When LiNbO3-type magnesium titanate is calculated with optB88-vdW (remark: doubtful), the average electron effective mass is 1.86 m_0.

When Li₂Lu₂Pd₂SiGe (#160) ((2,2) superlattice) is calculated with TPSS, the average electron effective mass is 0.35 m_0.

When Ba₂SrMgSe₂S₂ (#6) ((1,1) superlattice) is calculated with PBEsol, the average electron effective mass is 0.41 m_0.

We ran r2SCAN on BeHgSiGeAs₄ (#82) ((3,3) superlattice) and found that its average electron effective mass is 0.28 m_0.

When K₂ScInO₄ (#164) ((1,1) superlattice) is calculated with MGGAC, the average electron effective mass is 0.49 m_0.

We ran MS-B86bl on MgYCuP₂ (#156) and found that its average electron effective mass is 0.42 m_0.

We ran rSCAN on Cu₄Ge₂TeSSe₄ (#8) ((1,1) superlattice) (remark: doubtful: the gap is so narrow that the bands may be inverted) and found that its average electron effective mass is 0.16 m_0.

When SrCaGe₂O₆ (#51) ((2,2) superlattice) is calculated with PBEsol, the average electron effective mass is 0.17 m_0.

We ran mBJ+SOC on KNaTe (#129) and found that its average electron effective mass is 0.33 m_0.

We ran r2SCAN+rVV10 on Na₄SiGeO₆ (#8) ((1,1) superlattice) and found that its average electron effective mass is 0.46 m_0.

We ran BEEF-vdW on Sn₃Pb₃SeSTe₄ (#6) ((1,1) superlattice) and found that its average electron effective mass is 0.17 m_0.

We ran PBEsol on BaLaCuS₃ (#11) and found that its average electron effective mass is 0.63 m_0.